* bare MgO(100), C atom (bonded to 3 H and N; one of 8 alike) of intact adsorbed Ti(NMe2)4, coverage 0.71 per nm²: r²SCAN ΔSCF on r²SCAN+rVV10 geometries (remark: not checked against measurements) ΔBE(C 1s) referenced to C with 3 H neighbors and one N neighbor in gaseous Ti(NMe2)4, 8-atom average -0.71 eV, initial-state part of the C 1s shift (relative to C bonded to 3 H and N in gaseous Ti(NMe2)4, a mean over 8 such atoms) 0.15 eV, final-state (screening) part of the C 1s shift (relative to C bonded to 3 H and N in gaseous Ti(NMe2)4, a mean over 8 such atoms) -0.86 eV